Simulation summary

With HSE06, we obtain for LaSeO3Cl (P21/m) a calculated band gap of 6.3 eV.
Calculations on NiRhSi4 (P4/mmm, no. 123) with HSE06 yield a calculated band gap of 0.0 eV.
With r²SCAN+D3(BJ), we obtain for Sb2Se2Te (R3m, no. 160) (uniaxially strained by +1.2% along [1-100]) a calculated band gap of 0.5 eV.
With HSE06, we obtain for yttrium disilicide (YSi2) (Fddd, no. 70) a calculated band gap of 0.0 eV. Experimentally, YSi2 (phase not stated) has a band gap of 0 eV (metallic, no gap).
Calculations on Cu3AuZn4 (P4/mmm, no. 123) with HSE06 yield a calculated band gap of 0.0 eV.
With AM05, we obtain for TiPd4 (I4/m, no. 87) (in the CrPd4 lattice) a calculated band gap of 0.0 eV.
Calculations on CdZn4Se4Te (Cm, no. 8) (in the MgZn4Se4Te lattice) with HSE06 yield a calculated band gap of 1.9 eV.
With DD-r²SCANH, we obtain for CdIn2HfO6 (R3, no. 146) a calculated band gap of 4.3 eV.